PET-OMat-S (machine-learned potential) predicts that Ru3Co2 (space group I4/mmm) (under uniaxial strain of +1.2% in the [001] direction) has a cell volume per atom of 12.7 A^3/atom.

r2SCANh predicts that HfVF6 (space group I4/mmm) has a computed energy band gap of 3.52 eV.